| formula | system | method | C 2p share of the extra electron's orbital in the rearranged anion [%] | Pt 5d share of the extra electron's orbital in the rearranged anion [%] | root-mean-square radius of the extra electron's orbital in the rearranged anion [Å] |
|---|---|---|---|---|---|
| gaseous PtCp2 | name: bis(cyclopentadienyl)platinum | ωB97M-V//ωB97X-D3(BJ) | 61 | 38 | 2.5 |